DFT results

crystal, method, remark, result
"largely disordered MoPb on a-Al₂O₃, interfacial oxygen 2 nm⁻²", r²SCAN, a learned potential made the glass, "Φ_m,vac (separated metal slab) 4.343 eV; rigid work of separation 1.030 J m-2"
SnSb₂Te₄ bilayer, r2SCAN+rVV10, -, normal stiffness 31.3 GPa/nm; interlayer shear force constant per unit area 17.1 GPa/nm; vertical distance between the layers' facing surface atoms 2.932 Å
LiZnP(110)/InSb(110) interface, r2SCAN+rVV10, -, work of separation 0.50 J m-2; shortest nearest-neighbor distance across the interface 2.60 Å; dipole-induced potential shift at the interface -0.61 eV
Ga₂O₃(010) (β-gallia structure) with a Cu(111) overlayer, r2SCAN+rVV10, this method failed a lab check: a work of adhesion's change between two substrates, work of separation 1.65 J m-2; W_ad (capped at 2γ_metal) 1.65 J m-2; Young's contact angle 96 deg
"AgNbO₃/KNbO₃ heterostructure, (001) orientation, at the in-plane lattice constant of KNbO₃", a dielectric-dependent hybrid with spin–orbit coupling, -, valence band offset ΔE_v (positive if lower in KNbO₃) 0.666 eV; theoretical bandgap of AgNbO₃ 2.237 eV; theoretical bandgap of KNbO₃ 2.889 eV
P-6m2 MoP(10-10) on P-3m1 CaCd2As2(0001), r2SCAN+rVV10, -, shortest nearest-neighbor distance across the interface 2.44 Å; dipole-induced potential shift at the interface 1.19 eV
Ir2Si on AlN(0001), r2SCAN with HSE06 band edges, this method failed its lab check, φ_Bn 3.36 eV; φ_Bp 2.25 eV
Fm-3m ZrN(100) on Fm-3m CaTe(100), r2SCAN+rVV10, -, shortest nearest-neighbor distance across the interface 3.21 Å; dipole-induced potential shift at the interface -0.60 eV
V₂B₃(010)/Mg₂Si(110) interface, r2SCAN+rVV10, -, shortest nearest-neighbor distance across the interface 2.12 Å; dipole-induced potential shift at the interface 0.26 eV
W2B on AlGaSb2(001), r²SCAN, -, interfacial energy γ 1.75 J m-2
amorphous Si0.6Lu0.4O1.8 on 4H-SiC, r2SCAN with hybrid band edges, a learned potential made the glass; this method failed a lab check: barrier for electrons, conduction band offset ΔE_c (positive if lower in 4H-SiC) 1.597 eV
Ca3Ta on amorphous Al2O3, r²SCAN, a learned potential made the glass; this method failed a lab check: effective work function on HfO₂, "Φ_m,eff 3.313 eV"
4H-SiC covered by a-Hf₀.₈Zr₀.₂O₂, r2SCAN with hybrid band edges, a learned potential made the glass, valence band offset ΔE_v (positive if lower in Hf₀.₈Zr₀.₂O₂) 2.011 eV
"Pb₀.₅Ca₀.₅SnO₃/Y₀.₅La₀.₅GaO₃ heterostructure, (001) orientation, at the in-plane lattice constant of SrTiO₃", a dielectric-dependent hybrid with spin–orbit coupling, this method failed a lab check: barrier for electrons, conduction band offset ΔE_c (positive if lower in Pb0.5Ca0.5SnO3) 1.260 eV
F-43m GaP(110) on F-43m ZnS(110), HSE, this method missed its lab check, conduction band offset ΔE_c (positive if lower in ZnS) -0.06 eV
LaOF(001)/δ-NbN(100) interface, r2SCAN+rVV10, this method missed its lab check, clamped-ion relative permittivity of the film in the thickness direction 3.15